Computed values

r²SCAN gives the (20-1) surface of ZnZr6N3 (P21/m) a surface energy σ of 1.57 J/m^2.

r²SCAN gives the (112) surface of MnPd3Zn12 (P4/mmm) a surface energy σ of 1.18 J/m^2.